CrMo2 (I4/mmm), (110) facet, 8.7 Å film | DFT-PBEsol (remark: doubtful) | work function: 4.4 eV
InBi (indium bismuthide) (P4/nmm), (100) facet, 12.2 Å film | DFT-PBEsol | work function: 4.1 eV